Simulation summary

According to r²SCAN, cubic Ca₃Ni₆Si₂ in Im-3m, no. 229 has a number of interstitial electrons per formula unit of 0.20. At the r²SCAN level, monoclinic Ca₂Cu in C2/m, no. 12 shows a reflectivity at 450 nm of 55 %, a reflectivity at 550 nm of 68 %, a reflectivity at 633 nm of 74 % and a reflectivity at 650 nm of 75 %. According to r²SCAN, cubic AgCs₂F₆Ga in Fm-3m, no. 225 has a mean Bader charge on cesium atoms of 0.92 e, a mean Bader charge on silver atoms of 0.81 e, a mean Bader charge on gallium atoms of 2.18 e and a mean Bader charge on fluorine atoms of -0.80 e. According to r²SCAN, triclinic IrP₄Si₄ in P1, no. 1 has a volume-normalised absorption cross-section of a small spherical particle in water over 400–700 nm of 3.1 μm²/μm³ and a volume-normalised absorption cross-section of a small spherical particle in water over 700–1350 nm of 12 μm²/μm³. At the r2SCAN+rVV10 level, monoclinic C₈H₈CuN₆O₄ in P2₁/c, no. 14 shows an average QTAIM atomic volume of Cu of 10.0 Å^3, an average QTAIM atomic volume of C of 8.0 Å^3, an average QTAIM atomic volume of O of 14.1 Å^3, an average QTAIM atomic volume of N of 14.9 Å^3 and an average QTAIM atomic volume of H of 5.4 Å^3. According to r²SCAN, tetragonal AsIrPd in P4/nmm, no. 129 has an average interband ε₂ between 800 and 2500 nm of 17. At the r²SCAN level, tetragonal NaNdO₈Se₂ in I-4m2, no. 119 shows a volume of 14.1 Å³/atom. According to r²SCAN, tetragonal Nb₄PdTa₅ in P4/mmm, no. 123 has an average QTAIM atomic volume of Ta of 18.0 Å^3, an average QTAIM atomic volume of Nb of 16.9 Å^3 and an average QTAIM atomic volume of Pd of 19.4 Å^3. According to r²SCAN, monoclinic Mo₃W₄ in C2/m, no. 12 has an unscreened Drude plasma frequency ħω_p of 7.47 eV, an unscreened plasma energy (minimum over polarisation directions) of 7.24 eV, a lowest plasmon energy ħω_pl of 10.70 eV, a solar absorptance α_s (opaque) of 36 %, a visible transmittance T_vis at a film thickness of 10 nm of 16 % and a bandwidth of hyperbolic dispersion of 0.00 eV. At the r²SCAN level, tetragonal AsGaNi₁₄ in P4/mmm, no. 123 shows a ρλ along the worst axis of 11.8 ×10⁻¹⁶ Ω m² and a spin polarization P of the electric current of 40 %. At the r2SCAN+rVV10 level, rhombohedral AlCaIrSr in R3m, no. 160 shows an Ir 5d PDOS per atom integrated over occupied states of 8.5, a DOS-weighted average of E − E_F over occupied Ir 5d states of -2.55 eV, an Al 3p PDOS per atom integrated over occupied states of 2.4 and a DOS-weighted average of E − E_F over occupied Al 3p states of -2.91 eV. At the r²SCAN level, tetragonal CeMgNSb in P4/nmm, no. 129 shows an in-plane (ab) electron effective mass of 8.4 m_0 and an electron effective mass along c of 15 m_0. At the r2SCAN+rVV10 level, tetragonal CaLa₂MgO in P4/mmm, no. 123 shows a DOS(E_F) of 0.78 per eV per atom. At the r²SCAN level, DyRu2Si2 in I4/mmm shows a mean Bader charge on dysprosium atoms of 1.71 e, a mean Bader charge on ruthenium atoms of -1.13 e and a mean Bader charge on silicon atoms of 0.27 e. According to r²SCAN, monoclinic O₃SiSn in P2/c, no. 13 has a first-order pressure coefficient of the electronic gap of -39.3 meV/GPa, a computed V(dE_g/dV) of 1.69 eV, a computed hydrostatic deformation potential of the lowest direct gap (dE/d ln V) of 1.65 eV and a modulus of hydrostatic compression of 43.1 GPa. According to r²SCAN, Pd12AlSn3 in P4/mmm has a volume of 15.7 Å³/atom.